Computed values

* 4H-silicon carbide, C-N pair (CSi–NC), 4H polytype, charge 0, Cs symmetry, local vibrational mode: the 2nd highest of 3, mostly of atoms other than the defect's C and N, in a phonon gap: RPBE at r²SCAN's lattice (remark: its lab check passed, but had no case like this) ω_harm 706 1/cm
* monoclinic HfO2 (P21/c), Sr on Hf's site next to W on Hf's site, in its lowest form at each charge: HSE06 (remark: not checked against measurements) V_rel (q = -1, EF = VBM) 7.9 Å³, relaxation volume for q = -1, EF at the CBM 7.9 Å³
* rutile GeO2 (P42/mnm) with Zr on 4.17% of the Ge sites (1.5×10²¹ cm⁻³), periodic array of neutral dopants, at the undoped r2SCAN lattice, no spin-orbit coupling: r²SCAN (remark: not checked against measurements) no. of free carriers per dopant (host conduction or valence band) 0.00
* a-SiO2 with 4.1 F/nm², etch step (*O)SiF3 + H(g) → *O• + SiHF3(g) (H• breaking the last Si-O back bond, from the Si side; once the site has reacted with 2 HF), Si site, starting bonds (Å): F 1.56, F 1.57, F 1.57, O 1.60, cell 1.45 nm²: r²SCAN+rVV10 (remark: one patch of a glass that a learned potential made; one site of one small amorphous model; other bonds change too; the surface is metastable, as it has a lower form) difference in zero-point energy between the transition state and the adsorbed state (TS minus adsorbed) 0.11 eV, ZPVE correction to the saddle-point energy relative to isolated reactants 0.14 eV, change in zero-point energy from the separated reactants to the separated products 0.14 eV